DFT results

## MgAg2Zn (space group P4/mmm)
DFT (r2SCAN) results
interband part of Im ε(ω) at a photon energy of 0.5 eV: 34
interband part of Im ε(ω) at a photon energy of 0.75 eV: 14
interband part of Im ε(ω) at a photon energy of 1 eV: 5.1
interband part of Im ε(ω) at a photon energy of 1.25 eV: 3.6
interband part of Im ε(ω) at a photon energy of 1.5 eV: 5.9
interband part of Im ε(ω) at a photon energy of 2 eV: 14

## Sc₈Ge₃Te₄S (space group R-3m)
DFT (r2SCAN) results
interband part of Im ε(ω) at a photon energy of 0.5 eV: 3.2
interband part of Im ε(ω) at a photon energy of 0.75 eV: 3.4
interband part of Im ε(ω) at a photon energy of 1 eV: 7.5
interband part of Im ε(ω) at a photon energy of 1.25 eV: 11
interband part of Im ε(ω) at a photon energy of 1.5 eV: 13
interband part of Im ε(ω) at a photon energy of 2 eV: 13